Simulation summary

| compound | system | theory | remark | thermochemical reaction threshold ΔE(0 K) [eV] |
|---|---|---|---|---|
| gas-phase dissociative ionization e⁻ + Ga(NMe2) → Ga⁺ + NMe2 + 2 e⁻ | - | CCSD(T)//ωB97X-D3(BJ) | not checked against measurements | 9.16 |
| gas-phase EI fragmentation pathway SnH3Br + e⁻ → SnH3 + Br⁺ + 2e⁻ | - | r2SCAN-D4//ωB97X-D3(BJ) | not checked against measurements | 15.20 |
| gas-phase dissociative ionization e⁻ + GaCl(NMe3) → GaCl + NMe3⁺ + 2 e⁻ | - | ωB97M-V//ωB97X-D3(BJ) | not checked against measurements | 8.28 |
| gas-phase EI fragmentation pathway SeCl3 + e⁻ → SeCl2 + Cl⁺ + 2e⁻ | - | ωB97M-V//ωB97X-D3(BJ) | not checked against measurements | 14.00 |
| the gas-phase dissociative ionization e⁻ + BeCl → Be + Cl⁺ + 2 e⁻ | - | ωB97M-V//ωB97X-D3(BJ) | not checked against measurements | 16.84 |
| the gas-phase dissociative ionization e⁻ + BMe3(AsH3) → BMe2(AsH3) + CH3⁺ + 2 e⁻ | - | CCSD(T)//ωB97X-D3(BJ) | not checked against measurements | 13.79 |
| dissociative electron capture by gaseous GaCl3(AsH3) to give GaCl2(AsH3) + Cl⁻ | - | ωB97M-V//ωB97X-D3(BJ) | not checked against measurements | 0.71 |
| the gas-phase dissociative electron attachment e⁻ + Hacnac → CH3NHC(CH)CH3 + CH3CO⁻ | parent molecule: 4-methylamino-3-penten-2-one | r2SCAN-D4//ωB97X-D3(BJ) | not checked against measurements | 4.21 |
| gas-phase dissociative ionization e⁻ + SiEt(NMe2) → SiEt + NMe2⁺ + 2 e⁻ | - | CCSD(T)//ωB97X-D3(BJ) | not checked against measurements; a ground state's spin is unsure; the ion is taken intact, though it has a lower isomer | 13.00 |
| gas-phase ion-pair formation e⁻ + Ir(EtCp)(C2H4) → Ir(C2H4)⁺ + EtCp⁻ + e⁻ | - | B2GP-PLYP-D3(BJ)//ωB97X-D3(BJ) | not checked against measurements | 10.12 |
| I-atom loss on electron ionization of gaseous C2H5I (products: C2H5⁺ + I + 2 e⁻) | parent molecule: iodoethane | CCSD(T)//ωB97X-D3(BJ) | - | 10.40 |
| gas-phase EI fragmentation pathway NH2I + e⁻ → NH2 + I⁺ + 2e⁻ | - | ωB97M-V//ωB97X-D3(BJ) | not checked against measurements | 12.08 |
| gas-phase dissociative electron attachment e⁻ + Ir(MeCp)(C2H4) → Ir(MeCp)⁻ + C2H4 | - | r2SCAN-D4//ωB97X-D3(BJ) | not checked against measurements | 1.90 |
| the gas-phase dissociative electron attachment e⁻ + IrF3(NH2) → IrF3⁻ + NH2 | - | ωB97M-V//ωB97X-D3(BJ) | not checked against measurements; a ground state's spin is unsure | 0.09 |
| dissociative ionization of gaseous Co(CO)(NO)(OH2) by electron impact to give Co(CO)(OH2) + NO⁺ + 2 e⁻ | - | PBE0-D3(BJ)//ωB97X-D3(BJ) | not checked against measurements | 11.40 |
| gas-phase dissociative electron attachment e⁻ + B(CH2SiMe3)Cl2 → BCl2 + CH2SiMe3⁻ | - | B2GP-PLYP-D3(BJ)//ωB97X-D3(BJ) | not checked against measurements | 3.81 |
| gas-phase EI fragmentation pathway IrO2I + e⁻ → IrO2 + I⁺ + 2e⁻ | - | PBE0-D3(BJ)//ωB97X-D3(BJ) | not checked against measurements; includes a large, rough spin-orbit shift | 12.99 |
| gas-phase dissociative electron attachment e⁻ + SiCl(OMe) → SiCl + OCH3⁻ | - | B2GP-PLYP-D3(BJ)//ωB97X-D3(BJ) | not checked against measurements | 3.30 |
| dissociative electron capture by gaseous HCOOH to give O2CH + H⁻ | parent molecule: formic acid | B2GP-PLYP-D3(BJ)//ωB97X-D3(BJ) | not checked against measurements | 4.27 |
| the gas-phase dissociative electron attachment e⁻ + WCl2(NH2) → WCl2 + NH2⁻ | - | r2SCAN-D4//ωB97X-D3(BJ) | not checked against measurements; a ground state's spin is unsure | 3.67 |
| gas-phase dissociative electron attachment e⁻ + InMe2(SMe) → InMe2⁻ + SMe | - | ωB97M-V//ωB97X-D3(BJ) | not checked against measurements | 1.91 |
| O-atom loss on electron ionization of gaseous MoOF2 (products: MoF2⁺ + O + 2 e⁻) | - | CCSD(T)//ωB97X-D3(BJ) | not checked against measurements; some of this molecule's thresholds have a large triples correction | 15.71 |
| gas-phase dissociative electron attachment e⁻ + NbCl4(SMe) → NbCl4⁻ + SMe | - | ωB97M-V//ωB97X-D3(BJ) | not checked against measurements; far from the other functionals | -0.81 |
| the gas-phase dissociative ionization e⁻ + AsF2Br → AsF2⁺ + Br + 2 e⁻ | - | CCSD(T)//ωB97X-D3(BJ) | not checked against measurements | 11.84 |